{"compound": "a-SiO2 (4.1 OH/nm²)", "system": "reaction [C4H12NSi]* + Ru(cymene)(chd) → [C4H12NSi]Ru(cymene)* + chd (Ru(cymene)(chd) = (1,3-cyclohexadiene)(p-cymene)ruthenium) at a full inhibitor layer of bis(dimethylamino)dimethylsilane (bound by SiMe2(NMe2)2 + H* → SiC4H12N* + C2H7N; 2.1 per nm²), 1.45 nm² supercell, gas pressure 10 Pa", "method": "transition-state theory on ωB97M-V//r2SCAN+rVV10", "remark": "not checked against measurements; no saddle was found; one patch of a glass that a learned potential made; the products lie above the transition state; the slab has a lower form; with estimated vibrations", "log10 of the reaction probability per collision (250 °C)": -28.8}
{"compound": "Ga-doped SrHfO3 perovskite with 1 Ga on Hf sites and 1 interstitial hydrogen per 8 f.u.", "system": "lowest-energy configuration found, zero stress, space group P1, pseudocubic axes with a ≤ b ≤ c", "method": "PBEsol on r2SCAN+rVV10 geometries", "remark": "not checked against measurements", "mean Born effective charge of H along a [e]": 0.88, "mean Born effective charge of H along b [e]": 0.32, "mean Born effective charge of H along c [e]": 0.81}
{"compound": "NCCN/Rh(211)", "method": "rev-vdW-DF2", "remark": "this method missed its lab check", "formation energy (against NH3(g), CH4(g) and H2(g)) [eV]": 4.22}
{"compound": "interstitial N at the Si-terminated CoSi2(111)/Si-terminated 3C-SiC(111) coincidence interface", "system": "area per solute 1.10 nm², supercell with 9:13 surface cells, rotation angle 13.9°, in-plane strains in SiC of 1.5% and 1.5%", "method": "PBEsol", "remark": "the same calculation in r2SCAN missed its lab check; an idealized interface, with no sites tried inside the SiC", "Rice-Wang change in the work of separation per solute atom (negative if embrittling) (solute on the CoSi2 fracture surface) [eV]": 0.85}
{"compound": "Si(100)-(2×1) with Cl-Si-Si-Cl surface dimers (one Cl per dimer atom)", "system": "SiH3Cl adsorbed, slab cell with a surface area of 1.18 nm²", "method": "transition-state theory on optB88-vdW//r2SCAN+rVV10", "remark": "not checked against measurements", "log10 of the rate constant of molecular desorption in s⁻¹ (150 °C)": 12.8}
{"compound": "electron-impact cracking of TeF6 gas to TeF5⁺ + F + 2e⁻", "method": "ωB97M-V//ωB97X-D3(BJ)", "remark": "not checked against measurements", "thermochemical threshold energy at 0 K [eV]": 14.92}
{"compound": "unmodified copper (100)", "system": "ordered monolayer of the amine C4H11N (R-NH2 → RNH2*, R = butyl), 4.51 × 10¹⁴ molecules/cm², 2 per cell", "method": "rev-vdW-DF2", "remark": "this kind of calculation missed its lab check; not every molecule is bonded to the surface", "monolayer thickness (from the uncoated surface's top atom to the molecules', not counting H) [Å]": 6.5}
{"compound": "SiMe3(OH) adsorbed on bare Mo(110)", "system": "molecular adsorption, coverage 0.89 nm⁻²", "method": "vdW-DF2", "remark": "the same calculation in r2SCAN+rVV10 missed its lab check", "adsorption energy (negative if bound) [eV]": -0.79}
{"compound": "InGaZnO4 (amorphous, low density, 5.53 g/cm³)", "system": "O atom (bonded to 1 In and 2 Ga at 1.84 to 2.18 Å), quenched sample no. 3, free of defects", "method": "r2SCAN", "remark": "such values missed their lab check; a learned potential made the glass", "quadrupole coupling C_Q of ¹⁷O [MHz]": 5.66, "field-gradient asymmetry η": 0.40}
{"compound": "Y4Co3Ga16", "space_group": "P4/mmm", "system": "r2SCAN structure", "method": "HSE06", "mean Fermi velocity [×10⁵ m/s]": 7.04}
{"compound": "TiI4/fluorinated m-HfO2(-111) (18.3 F nm⁻²)", "system": "molecular adsorption, coverage 0.76 nm⁻²", "method": "ωB97M-V//r2SCAN+rVV10", "remark": "not checked against measurements; the surface is metastable, as it has a lower form; a bond of the surface opens", "adsorption energy (negative if bound) [eV]": -0.78}
{"compound": "polar orthorhombic Hf0.5Zr0.5O2 (space group 29) with cation-site Ca at 3.12% and compensating O vacancies on 1.56% of the O sublattice", "system": "(111) layer under equibiaxial strain of +2%, one Zr16Hf15CaO63 special quasi-random cell, domain-wall-free switching with interchange of spacer and polar sublayers", "method": "r2SCAN+rVV10", "remark": "not checked against measurements", "energy of the reversed state relative to the start, with the dopants left in place [meV per formula unit]": 10.3, "spontaneous polarization (half the charge switched along c) [μC/cm²]": 44.9, "spontaneous polarization (normal to the film) [μC/cm²]": 25.5}
{"compound": "Cl on O's site in amorphous In-Zn oxide (In:Zn = 1:2)", "system": "at an O site originally bonded to Zn at 2.02 Å, Zn at 2.04 Å, In at 2.09 Å, In at 2.16 Å, Fermi level at the conduction band minimum, against ½Cl2 and ½O2", "method": "DD-PBE0", "remark": "a learned potential made the glass; not checked against measurements; one site in one model", "formation energy (charge +1) [eV]": 1.73, "formation energy (charge -1) [eV]": 3.69}
{"compound": "cubic Ru (ruthenium metal)", "space_group": "Fm-3m", "system": "Ir_Ru at the (111) intrinsic stacking fault, with respect to the same site in the bulk", "method": "r2SCAN (VASP)", "remark": "not checked against measurements", "site energy (1.1 Å from the fault's middle, in hexagonal stacking) [eV]": 0.182, "site energy (3.2 Å from the fault's middle, in cubic stacking) [eV]": 0.052, "site energy (5.4 Å from the fault's middle, in cubic stacking) [eV]": -0.001, "site energy (9.8 Å from the fault's middle, in cubic stacking) [eV]": -0.008}
{"compound": "previously bare (111) facet of bixbyite-phase Y2O3 on which O atoms at an areal density of 3.1 nm⁻² have each been replaced with 2 Cl", "system": "A = 1.94 nm² per surface cell", "method": "HSE06//r2SCAN+rVV10", "remark": "a rebuilt layer, which a real surface needn't reach", "shift of the vacuum level from the unmodified surface (against the potential deep in the slab) [eV]": 1.52}
{"compound": "gas-phase dissociative ionization e⁻ + Co(NH2)(chd) → Co(chd)⁺ + NH2 + 2 e⁻", "system": "chd: 1,3-cyclohexadiene", "method": "B2GP-PLYP-D3(BJ)//ωB97X-D3(BJ)", "remark": "not checked against measurements; a ground state's spin is unsure; spin-contaminated", "thermochemical threshold energy at 0 K [eV]": 8.67}